Simulation summary

Calculations on BeCdSi2P4 (space group I-4) with HSE yield a computed direct band gap of 2.081 eV and a hole effective mass mh* harmonically averaged over directions of 0.322 m_0.